{"compound": "pair of identically oriented GaSe monolayers stacked as AbbA BccB", "system": "under a vertical pressure of 4 GPa, sites lettered from the bottom, anions in capitals", "method": "HSE06 on r2SCAN+rVV10 geometries", "remark": "not checked against measurements", "VBM relative to the vacuum level above (at 0.14 of the way from Γ to K) [eV]": -5.712, "share of the VBM partial charge density in layer 1 from the bottom [%]": 49, "share of the VBM partial charge density in layer 2 from the bottom [%]": 51, "conduction band minimum at M relative to the top vacuum level [eV]": -3.531, "layer 1 contribution to the CBM (layers counted from the bottom) [%]": 55, "layer 2 contribution to the CBM (layers counted from the bottom) [%]": 45}
{"compound": "a bilayer of SnSSe (Se-Sn-S from the bottom) on SnSe2 in AbC BaC stacking", "system": "sites lettered from the bottom, anions in capitals, strained to a common lattice", "method": "rev-vdW-DF2", "remark": "not checked against measurements", "VBM energy with the top-side vacuum level set to zero [eV]": -6.395, "conduction band minimum relative to the top vacuum level [eV]": -5.874}
{"compound": "AbbA BccB In2SSe homobilayer of GaSe-type layers, sequence Se-In-In-S / S-In-In-Se from the bottom up", "system": "sites lettered from the bottom, anions in capitals", "method": "optB86b-vdW", "remark": "not checked against measurements", "VBM energy with the top-side vacuum level set to zero [eV]": -5.928, "conduction band minimum relative to the top vacuum level [eV]": -4.721}